Calculated properties

| Crystal | Space group | Functional | Bulk modulus K [GPa] |
|---|---|---|---|
| MgAl2GeN4 | Pmn21 | DFT-r2SCAN | 187 |
| LiPd2RhRu4 | P-3m1, #164 | DFT-r2SCAN | 201 |